DFT results

Crystal & Functional & Remark & Total energy with respect to the Pmm2 structure [meV/atom] \\
\hline
Cu3Au-type PdAu$_{3}$ & LDA+SOC & doubtful: it includes the strain energy of another functional's geometry & -29.29 \\